Simulation summary

[r2SCAN+rVV10] clean (010) facet of β-Ga2O3, top Ga atom (originally bonded to 3 O) carrying 2 CH3COO (the surface has 2 H on its O atoms), 1.37 nm² cell (remark: a state may be metastable; the surface is metastable, as it has a lower form): atomic charge of Ga from Bader analysis = 1.97 e, net Bader charge of all ligands = -1.33 e, outward movement of the Ga atom = 0.32 Å, shortest Ga-surface bond distance, d_min = 1.80 Å, number of bonds still linking the Ga atom to the surface = 2